Computed values

formula & symmetry & case & theory & result \\
\hline
MgSb2 & Immm & - & DFT (r2SCAN) & volume 26.2 Å³ per atom \\
BaGaH5 & F-43m & - & Hartree-Fock & volume 14.4 Å³ per atom \\
InGaAl2P2Sb2 & P2 & (001) plane strained biaxially by -1.2% & DFT (r2SCAN) & energy relative to the unstrained cell 2.378 meV/atom; mean in-plane stress, positive in tension -1.253 GPa \\
HgZn4SeTe4 & Cm & - & DFT-PBEsol & volume 27.9 Å³ per atom \\
Sn4HfS4Se6 & P3m1 & - & DFT (LDA) & theoretical smallest direct gap 0.939 eV \\
Ta2SiP & P4mm & - & DFT-PBEsol & volume 15.2 Å³ per atom \\
ordered Cs0.25K0.75H & I4/mmm & P = 3 GPa & DFT (r2SCAN) & static permittivity 8.9 \\
In5AlP4As2 & P3m1 & - & HSE12s & theoretical smallest direct gap 1.108 eV \\